DFT results

formula & case & functional & remark & result \\
\hline
amorphous GeSe with one added Ru atom & mean over cells' lowest sites & DD-PBE0 on r²SCAN geometries & not checked against measurements; a learned potential made the glass; a charge between them is left out, as it didn't stay on the guest & (0/2+) defect level above the top of the valence band 0.40 eV \\
Si on Hf's site near the interface of monoclinic HfO2(001) on amorphous SiO2 & 1.3 Å into the monoclinic HfO2 from interface 1, at a site bonded to 7 O & HISS & one site in one model; the same calculation in HSE06 missed its lab check & effective correlation energy U (negative for negative-U behavior), charge state 0 4.76 eV; effective correlation energy U (negative for negative-U behavior), charge state -1 -0.56 eV \\
gas-phase abstraction Cu(hfac)(cod) + OH → Cu(cyclo[CH2CH2CHCHCH2CHCHCH])(hfac) + H2O & cod: 1,5-cyclooctadiene, hfac: hexafluoroacetylacetonate & transition-state theory with Eckart tunneling on PW6B95-D3(BJ)//ωB97X-D3(BJ) & not checked against measurements; overstated, as the saddle lies below the reactants & log₁₀ of the second-order rate constant (cm³ molecule⁻¹ s⁻¹) in the infinite-pressure limit at 100 °C -9.3; log₁₀ of the second-order rate constant (cm³ molecule⁻¹ s⁻¹) in the infinite-pressure limit at 200 °C -9.2; log₁₀ of the second-order rate constant (cm³ molecule⁻¹ s⁻¹) in the infinite-pressure limit at 300 °C -9.3; log₁₀ of the second-order rate constant (cm³ molecule⁻¹ s⁻¹) in the infinite-pressure limit at 400 °C -9.5 \\
gas-phase protolysis W((CH3)3CN)2(N(CH3)2)2 + HCOOH → W((CH3)3CN)2(N(CH3)2)(HCOO) + HN(CH3)2 & - & r²SCAN-D4//ωB97X-D3(BJ) & the same calculation in ωB97M-V missed its lab check on activation energies; the saddle lies below the separated products; a lower saddle may exist & singlet TS enthalpy relative to isolated reactants (T = 298 K) -44.9 kJ/mol \\
sinoite (Si$_{2}$N$_{2}$O) & defect pair of Al replacing Si and Al replacing Si, charge +1, spin 3/2, about C1 symmetry, nucleus: Si with 1 O at 1.61 Å and 3 N at 1.70 to 1.77 Å, 3.51 Å from the atom with the most spin & HSE & the isotropic part lacks core polarization & smallest-magnitude principal value of the ²⁹Si hyperfine tensor 8.58 MHz; ²⁹Si principal hyperfine coupling constant (intermediate in magnitude) 8.86 MHz; largest-magnitude principal value of the ²⁹Si hyperfine tensor 9.15 MHz \\
α-cristobalite SiO2(101) with 4.9 single silanols per nm² & band of the symmetric Ga-C stretch of CH3 bonded to Ga (one mode per cell) at the reacting site after the step Hf-O-H* + GaMe3 → Hf-O-GaMe2* + CH4 (earlier: HfCl4 binds at O-H and loses Cl as HCl, then H2O replaces the grafted group's Cl with OH, releasing HCl (three times)), 1.6 nm² cell & rev-vdW-DF2 & such values missed their lab check in r2SCAN+rVV10; the product may have lower forms & harmonic wavenumber 521 cm^-1 \\
SiO2 on 4H-SiC(11-20) & O atom (bonded to 3 Si at 1.73 to 1.96 Å; 0.4 Å from the defect's centre; 1.1 Å into the 4H-SiC from the interface) at a C vacancy (charge 0; 0.8 Å into the 4H-SiC from the interface) in a stack & HSE06 ΔSCF & atoms' shifts narrowly missed their lab check; one small model of the interface; atoms move off their sites & O 1s CLS vs. the same atom with the defect absent 1.04 eV \\
bimolecular gas-phase exchange Sn(CH$_{3}$)$_{4}$ + Zn(C$_{2}$H$_{5}$)$_{2}$ → Sn(C$_{2}$H$_{5}$)(CH$_{3}$)$_{3}$ + Zn(C$_{2}$H$_{5}$)(CH$_{3}$) & - & PBE0-D3(BJ)//ωB97X-D3(BJ) & not checked against measurements & singlet TS enthalpy relative to isolated reactants (T = 298 K) 123.7 kJ/mol \\